First-principles data

With GFN1-xTB (tight binding), we obtain for B3N2P in Imm2 (+1.5% shear strain between [001] and [100]) (remark: without LO-TO splitting) a highest-frequency Γ mode without LO–TO splitting of 982 cm^-1.
Calculations on ordered W₀.₅Mo₀.₅Se₂ in Pmmn (under uniaxial strain of +1% in the [010] direction) with GFN1-xTB (tight binding) (remark: without LO-TO splitting) yield a highest-frequency Γ mode without LO–TO splitting of 305 cm^-1.
With PET-OMAD-S (machine-learned potential), we obtain for In6PAs5 in P3m1 (+2.4% biaxial strain in the (0001) plane, other dimensions held) (remark: without LO-TO splitting) a highest-frequency Γ mode without LO–TO splitting of 298 cm^-1.
Calculations on a sheet of WS2 (+1.6% biaxial strain in its plane) with PET-OMat-S (machine-learned potential) (remark: without LO-TO splitting) yield a highest-frequency Γ mode without LO–TO splitting of 418 cm^-1.
Calculations on a two-dimensional structure of molybdenum telluride (MoTe₂) (-1.2% equibiaxial in-plane strain) with GGA-PBE (remark: without LO-TO splitting) yield a highest-frequency Γ mode without LO–TO splitting of 287 cm^-1.
Calculations on half-Heusler BiPdY (under uniaxial strain of +1% in the [110] direction) with GGA-PBE (remark: without LO-TO splitting) yield a highest-frequency Γ mode without LO–TO splitting of 152 cm^-1.
Calculations on a sheet of ZrSSe with SevenNet-0 (machine-learned potential) (remark: without LO-TO splitting) yield a highest-frequency Γ mode without LO–TO splitting of 310 cm^-1.
With SevenNet-0 (machine-learned potential), we obtain for Ru₂AsS in Pmm2 (remark: doubtful: it relaxed to a cell whose proportions differ from the given one's by over 8%; without LO-TO splitting) a highest-frequency Γ mode without LO–TO splitting of 281 cm^-1.